DFT results

Q: What does r2SCAN meta-GGA give for Mg diffusion along the Σ11 symmetric tilt grain boundary of fcc Ir with boundary plane (113) and tilt axis [11̄0] (remark: this method missed its lab check)?
A: The migration barrier of the pair of substitutional Mg and a vacancy on Ir sites (along [1-10]) is 1.87 eV and the migration barrier of the pair of substitutional Mg and a vacancy on Ir sites (along [33-2]) is 2.83 eV.